MACE-MPA-0 (machine-learned potential) run on trigonal ordered Sn0.6Ge0.4Se2 (P-3m1), Ge_Se^× center (site 1 of 5), 45-site supercell, all Δμ = 0 relative to the elemental phases (remark: doubtful: it includes the strain energy of another functional's geometry) finished: formation energy = 1.2 eV
r²SCAN run on K7NbAs4 (Pmn21), neutral K vacancy (9-fold site), 24-atom cell, from the pure elements finished: formation energy = 1.1 eV
HSE06 run on trigonal BeCdSSe (P3m1), V_S^× center, 36-site supercell, all Δμ = 0 relative to the elemental phases (remark: doubtful: it includes the strain energy of another functional's geometry) finished: formation energy = 3.2 eV
r²SCAN run on rhombohedral ordered Ba0.75Sr0.25Mg2 (R3m), Mg_i^× center, 48-site supercell, all Δμ = 0 relative to the elemental phases (remark: doubtful: it includes the strain energy of another functional's geometry) finished: formation energy = 1.7 eV
SevenNet-l3i5 (machine-learned potential) run on monoclinic Co3NiSi8 (C2/m), Co_Si^× center (site 4 of 4), 36-site supercell, all Δμ = 0 relative to the elemental phases finished: formation energy = 0.6 eV
BEEF-vdW run on tetragonal Ba2AgIn3Sn4 (P-4m2), Ag_In^× center (5-fold site), 30-site supercell, all Δμ = 0 relative to the elemental phases (remark: doubtful: it includes the strain energy of another functional's geometry) finished: formation energy = -0.6 eV
r²SCAN run on tetragonal TiNbMoAl5 (P4/mmm), V_Al^× center (next to 6 Al, 2 Mo, 2 Nb and 2 Ti), 32-site supercell, all Δμ = 0 relative to the elemental phases finished: formation energy = 2.1 eV
r²SCAN run on tetragonal BaIrGa6 (P4/mmm), V_Ga^× center (next to 5 Ga), 32-site supercell, all Δμ = 0 relative to the elemental phases finished: formation energy = 1.3 eV
MS-B86bl run on cubic K2IrBr6 (Fm-3m), K_i^× center, 36-site supercell, all Δμ = 0 relative to the elemental phases (remark: doubtful: it includes the strain energy of another functional's geometry) finished: formation energy = -2.1 eV
GGA-PBEsol run on hexagonal CaPd4Al6 (P-6m2), V_Al^× center (11-fold site), 33-site supercell, all Δμ = 0 relative to the elemental phases finished: formation energy = 2.1 eV
r²SCAN run on orthorhombic Ti3VSi2Ge2 (Pmmm), neutral vanadium-on-Ti antisite (site 2 of 3), 32-site supercell, all Δμ = 0 relative to the elemental phases finished: formation energy = 0.7 eV
r²SCAN run on monoclinic BaAg12 (C2/m), V_Ag^× center (site 1 of 3), Ba-rich limit, 26-atom supercell finished: formation energy = 0.8 eV
LDA run on monoclinic Ga3SiCN3 (Pm), Si_i^× center, 32-site supercell, all Δμ = 0 relative to the elemental phases (remark: doubtful: it includes the strain energy of another functional's geometry) finished: formation energy = 7.7 eV
TM run on TiNbZn2 (P4/mmm), neutral C interstitial, 32-atom cell, from the pure elements (remark: doubtful: it includes the strain energy of another functional's geometry) finished: formation energy = -0.2 eV
SOGGA11 run on trigonal LiSrZnF6 (P312), Li_i^× center, 27-site supercell, all Δμ = 0 relative to the elemental phases (remark: doubtful: it includes the strain energy of another functional's geometry) finished: formation energy = -5.1 eV
r²SCAN+rVV10 run on Sn5S8Se2 (P-3m1), neutral Se-on-S antisite (site 1 of 4), 45-atom cell, from the pure elements finished: formation energy = 0.2 eV
r²SCAN run on Hf3ZrP4 (P3m1), neutral Zr vacancy, 32-atom cell, from the pure elements finished: formation energy = 3.8 eV
AM05 run on cubic Nb3Ru (Pm-3n), C_i^× center, Ru-rich limit, 32-atom supercell (remark: doubtful: it includes the strain energy of another functional's geometry) finished: formation energy = 1.1 eV
MACE-MPA-0 (machine-learned potential) run on Ti7CN6 (C2/m), neutral Ti vacancy (site 4 of 4), 42-atom cell, from the pure elements finished: formation energy = 3.7 eV
r²SCAN+rVV10 run on orthorhombic LaFeO3 (Imma), Fe_La^× center, 40-site supercell, all Δμ = 0 relative to the elemental phases (remark: doubtful: it includes the strain energy of another functional's geometry) finished: formation energy = 7.8 eV
HSE06 run on cubic V6WGe (Pm-3), v_Ge^× center, 32-site supercell, all Δμ = 0 relative to the elemental phases (remark: doubtful: it includes the strain energy of another functional's geometry) finished: formation energy = 5.5 eV
PET-OMAD-S+D3(BJ) (machine-learned potential) run on monoclinic ordered SnS1.5Se0.25Te0.25 (Cm), V_S^× center (site 4 of 4), 24-site supercell, all Δμ = 0 relative to the elemental phases finished: formation energy = 1.9 eV
GGA-PBEsol run on rhombohedral Ti3Nb3Ir2 (R32), V_Nb^× center, 32-site supercell, all Δμ = 0 relative to the elemental phases finished: formation energy = 3.0 eV
MACE-MPA-0 (machine-learned potential) run on hexagonal CaCuAs (P-6m2), O_i^× center, 24-site supercell, all Δμ = 0 relative to the elemental phases finished: formation energy = -2.9 eV